We ran DFT-HSE06 on Se substituting for P in Zr5Pb3P (P63/mcm) (1 in 4) and found that its electronic DOS in a window of about ±0.4 eV centered on the Fermi energy is 0.400 states/eV per atom.
When skutterudite LaPt4Ge12 is calculated with r2SCAN+SOC, the electronic DOS in a window of about ±0.4 eV centered on the Fermi energy is 0.445 states/eV per atom.
When a neutral W-on-V antisite in V4W5 (I4/mmm) (27-atom cell) is calculated with DFT (LDA), the electronic DOS in a window of about ±0.4 eV centered on the Fermi energy is 0.721 states/eV per atom.
We ran r2SCAN+D4 on Ag6AsPO6 (R3) and found that its electron effective mass is 0.76 m₀.
When the UWC2 (001) surface (Pnma) (16.5 Å thick film) is calculated with LDA+SOC, the electronic DOS in a window of about ±0.2 eV centered on the Fermi energy is 1.235 states/eV per atom.
When the Ca3NiAl3Si2 (10-10) surface (P-62m) (11.8 Å thick film) is calculated with r2SCAN+rVV10, the electronic DOS in a window of about ±0.2 eV centered on the Fermi energy is 0.572 states/eV per atom.
We ran PET-OMat-S+D3(BJ) (machine-learned potential) on I incorporated on the Te sublattice (site 3 of 3) in Cd4ZnSe2Te3 (C2) (site fraction 1/9) and found that its substitutional energy is 0.06 eV.
When TiV5Ag8 (Amm2) is calculated with DFT-r2SCAN (remark: doubtful), the V/N is 16.6 Å³/atom.
When neutral antisite Se on the Pt sublattice (site 1 of 5) in Pt5S4Se3Te3 (P3m1) (vs. pure elements, 45 atoms/cell) is calculated with rVV10, the formation energy is 1.46 eV.
When Au2Cu3InSn6 (P-3m1) is calculated with DFT-PBEsol, the electronic DOS in a window of about ±0.4 eV centered on the Fermi energy is 0.401 states/eV per atom.
We ran PBEsol+DMFT on Y2FeIrGa4 (Amm2) (remark: not the ground state) and found that its largest long-lived d-shell local moment in the paramagnetic state is 1.693 Bohr magnetons and its largest instantaneous d-shell moment m_inst is 2.245 Bohr magnetons.
We ran HISS on the (100) surface of Ni3GeSe4 (I-42m) (5.4 Å film) and found that its calculated bandgap is 0.00 eV.
When Zn substituting for Al in Ni2AlO4 (I41/amd) (1 in 4) is calculated with DFT (LDA), the electronic DOS in a window of about ±0.4 eV centered on the Fermi energy is 0.542 states/eV per atom, the DOS spin polarization near E_F is 75.75 %, the M_tot per cell is 10.99 Bohr magnetons and the highest spin moment of any atom is 1.037 Bohr magnetons.
We ran DFT-HSE06 on the Sc3GeS2 (001) surface (Immm) (11.2 Å thick film) and found that its work function is 2.48 eV.
When P incorporated on the Se sublattice (site 1 of 2) in NbWS3Se (P3m1) (12.5% P doping) is calculated with r2SCAN+rVV10, the unit-cell edge length a is 3.288 Å, the cell length c is 24.90 Å, the average distance from the dopant site to its 3 nearest neighbors is 2.420 Å and the change in average atomic volume is -0.101 %.
When the CuZnBi (110) surface (F-43m) (10.9 Å thick film) is calculated with HISS (remark: doubtful: it includes the strain energy of another functional's geometry), the surface energy is 0.57 J/m².